Computed values

| compound | system | functional | remark | screening function at an interatomic distance of 0.4 Å | screening function at an interatomic distance of 0.45 Å | screening function at an interatomic distance of 0.5 Å | screening function at an interatomic distance of 0.6 Å | screening function at an interatomic distance of 0.7 Å | screening function at an interatomic distance of 0.8 Å |
|---|---|---|---|---|---|---|---|---|---|
| single gas-phase pair of neutral Al and Ar atoms | lowest state found, V(r)/(Z_1Z_2e²/4πε_0r) | scalar-relativistic r2SCAN | not checked against measurements | 0.135 | 0.110 | 0.0907 | 0.0634 | 0.0467 | 0.0360 |